| Formula | Symmetry | Method | Result |
|---|---|---|---|
| PdTa2Se7 | C2/m, no. 12 | r2SCAN+rVV10 | palladium 4d density of states at the Fermi energy per eV per palladium atom 0.040; tantalum 5d density of states at the Fermi energy per eV per tantalum atom 0.22; selenium 4p density of states at the Fermi energy per eV per selenium atom 0.063 |
| Pb3Zr5As | P63/mcm, no. 193 | r²SCAN | zirconium 4d density of states at the Fermi energy per eV per zirconium atom 0.67; lead 6s density of states at the Fermi energy per eV per lead atom 0.005; lead 6p density of states at the Fermi energy per eV per lead atom 0.085; arsenic 4s density of states at the Fermi energy per eV per arsenic atom 0.005; arsenic 4p density of states at the Fermi energy per eV per arsenic atom 0.19 |
| LaNi3Pt2 | P6/mmm | r²SCAN | lanthanum 5d density of states at the Fermi energy per eV per lanthanum atom 0.22; lanthanum 4f density of states at the Fermi energy per eV per lanthanum atom 0.044; nickel 3d density of states at the Fermi energy per eV per nickel atom 0.82; platinum 5d density of states at the Fermi energy per eV per platinum atom 0.28 |
| Al3PdSc2 | R-3m, no. 166 | r²SCAN | scandium 3d density of states at the Fermi energy per eV per scandium atom 1.10; palladium 4d density of states at the Fermi energy per eV per palladium atom 0.22; aluminum 3p density of states at the Fermi energy per eV per aluminum atom 0.27 |
| Pd2NiBa8 | C2/m, no. 12 | r2SCAN+rVV10 | barium 5d density of states at the Fermi energy per eV per barium atom 0.65; nickel 3d density of states at the Fermi energy per eV per nickel atom 0.17; palladium 4d density of states at the Fermi energy per eV per palladium atom 0.072 |
| AlZn7Y2 | P-4m2, no. 115 | r²SCAN | yttrium 4d density of states at the Fermi energy per eV per yttrium atom 1.11; zinc 3d density of states at the Fermi energy per eV per zinc atom 0.011; aluminum 3p density of states at the Fermi energy per eV per aluminum atom 0.31 |
| Ni2La2GeSi | P4mm, no. 99 | r²SCAN | lanthanum 5d density of states at the Fermi energy per eV per lanthanum atom 0.61; lanthanum 4f density of states at the Fermi energy per eV per lanthanum atom 0.056; nickel 3d density of states at the Fermi energy per eV per nickel atom 0.84; germanium 4s density of states at the Fermi energy per eV per germanium atom 0.009; germanium 4p density of states at the Fermi energy per eV per germanium atom 0.52; silicon 3p density of states at the Fermi energy per eV per silicon atom 0.52 |
| La2CuSnSe5 | Cmc21 | r2SCAN+rVV10 | lanthanum 5d density of states at the Fermi energy per eV per lanthanum atom 0.13; lanthanum 4f density of states at the Fermi energy per eV per lanthanum atom 0.058; copper 3d density of states at the Fermi energy per eV per copper atom 0.23; tin 5s density of states at the Fermi energy per eV per tin atom 0.57; tin 5p density of states at the Fermi energy per eV per tin atom 0.068; selenium 4p density of states at the Fermi energy per eV per selenium atom 0.29 |
| SnRh6Ba2As | R-3, no. 148 | r²SCAN | barium 5d density of states at the Fermi energy per eV per barium atom 0.24; rhodium 4d density of states at the Fermi energy per eV per rhodium atom 1.34; tin 5s density of states at the Fermi energy per eV per tin atom 0.068; tin 5p density of states at the Fermi energy per eV per tin atom 0.24; arsenic 4s density of states at the Fermi energy per eV per arsenic atom 0.016; arsenic 4p density of states at the Fermi energy per eV per arsenic atom 0.43 |
| SnHfMg2 | P4/mmm, no. 123 | r²SCAN | hafnium 5d density of states at the Fermi energy per eV per hafnium atom 1.08; tin 5s density of states at the Fermi energy per eV per tin atom 0.019; tin 5p density of states at the Fermi energy per eV per tin atom 0.22 |
| CrTaP | P-62m, no. 189 | r²SCAN | tantalum 5d density of states at the Fermi energy per eV per tantalum atom 0.45; chromium 3d density of states at the Fermi energy per eV per chromium atom 0.83; phosphorus 3p density of states at the Fermi energy per eV per phosphorus atom 0.071 |
| Bi2Pt7RhSb2 | I4/mmm, no. 139 | r²SCAN | rhodium 4d density of states at the Fermi energy per eV per rhodium atom 2.00; platinum 5d density of states at the Fermi energy per eV per platinum atom 0.48; bismuth 6s density of states at the Fermi energy per eV per bismuth atom 0.045; bismuth 6p density of states at the Fermi energy per eV per bismuth atom 0.41; antimony 5s density of states at the Fermi energy per eV per antimony atom 0.042; antimony 5p density of states at the Fermi energy per eV per antimony atom 0.39 |
| SnGa2Au2Sr | P-3m1, no. 164 | r²SCAN | strontium 4d density of states at the Fermi energy per eV per strontium atom 0.36; gold 5d density of states at the Fermi energy per eV per gold atom 0.095; gallium 4s density of states at the Fermi energy per eV per gallium atom 0.068; gallium 4p density of states at the Fermi energy per eV per gallium atom 0.41; tin 5s density of states at the Fermi energy per eV per tin atom 0.12; tin 5p density of states at the Fermi energy per eV per tin atom 0.38 |
| CaIn2Bi | I-4m2 | r2SCAN+rVV10 | calcium 3d density of states at the Fermi energy per eV per calcium atom 0.34; indium 5s density of states at the Fermi energy per eV per indium atom 0.098; indium 5p density of states at the Fermi energy per eV per indium atom 0.22; bismuth 6s density of states at the Fermi energy per eV per bismuth atom 0.019; bismuth 6p density of states at the Fermi energy per eV per bismuth atom 0.47 |
| Pd5PaLi2 | I4/mmm, no. 139 | r²SCAN | protactinium 6d density of states at the Fermi energy per eV per protactinium atom 0.63; protactinium 5f density of states at the Fermi energy per eV per protactinium atom 0.83; palladium 4d density of states at the Fermi energy per eV per palladium atom 0.14 |
| NbGaCe2N5 | Cmc21, no. 36 | r²SCAN | cerium 5d density of states at the Fermi energy per eV per cerium atom 0.068; cerium 4f density of states at the Fermi energy per eV per cerium atom 1.29; gallium 4s density of states at the Fermi energy per eV per gallium atom 0.001; gallium 4p density of states at the Fermi energy per eV per gallium atom 0.003; niobium 4d density of states at the Fermi energy per eV per niobium atom 0.23; nitrogen 2p density of states at the Fermi energy per eV per nitrogen atom 0.021 |
| Mn8Si | Fmm2, no. 42 | r²SCAN | manganese 3d density of states at the Fermi energy per eV per manganese atom 0.55; silicon 3p density of states at the Fermi energy per eV per silicon atom 0.29 |
| AlAgBa | C2/m, no. 12 | r²SCAN | barium 5d density of states at the Fermi energy per eV per barium atom 0.75; silver 4d density of states at the Fermi energy per eV per silver atom 0.059; aluminum 3p density of states at the Fermi energy per eV per aluminum atom 0.73 |
| Ba4SbI3 | P2/c, no. 13 | r2SCAN+rVV10 | barium 5d density of states at the Fermi energy per eV per barium atom 0.84; antimony 5s density of states at the Fermi energy per eV per antimony atom 0.002; antimony 5p density of states at the Fermi energy per eV per antimony atom 0.084; iodine 5p density of states at the Fermi energy per eV per iodine atom 0.041 |
| PdPaSi | P3m1, no. 156 | r²SCAN | protactinium 6d density of states at the Fermi energy per eV per protactinium atom 0.83; protactinium 5f density of states at the Fermi energy per eV per protactinium atom 1.50; palladium 4d density of states at the Fermi energy per eV per palladium atom 0.10; silicon 3p density of states at the Fermi energy per eV per silicon atom 0.17 |
| Rb2Cu3InF12 | C2/m | r²SCAN | copper 3d density of states at the Fermi energy per eV per copper atom 0.28; indium 5s density of states at the Fermi energy per eV per indium atom 0.003; indium 5p density of states at the Fermi energy per eV per indium atom 0.001; fluorine 2p density of states at the Fermi energy per eV per fluorine atom 0.032 |
| Zn2NiMgLa | Imm2, no. 44 | r²SCAN | lanthanum 5d density of states at the Fermi energy per eV per lanthanum atom 1.01; lanthanum 4f density of states at the Fermi energy per eV per lanthanum atom 0.12; nickel 3d density of states at the Fermi energy per eV per nickel atom 0.48; zinc 3d density of states at the Fermi energy per eV per zinc atom 0.008 |
| Pb8Te | I4/mmm | r²SCAN | lead 6s density of states at the Fermi energy per eV per lead atom 0.054; lead 6p density of states at the Fermi energy per eV per lead atom 0.44; tellurium 5s density of states at the Fermi energy per eV per tellurium atom 0.040; tellurium 5p density of states at the Fermi energy per eV per tellurium atom 0.63 |
| Ga3Ir2NiZr2Hf | Amm2, no. 38 | r²SCAN | hafnium 5d density of states at the Fermi energy per eV per hafnium atom 0.36; zirconium 4d density of states at the Fermi energy per eV per zirconium atom 0.42; nickel 3d density of states at the Fermi energy per eV per nickel atom 0.27; iridium 5d density of states at the Fermi energy per eV per iridium atom 0.35; gallium 4s density of states at the Fermi energy per eV per gallium atom 0.012; gallium 4p density of states at the Fermi energy per eV per gallium atom 0.29 |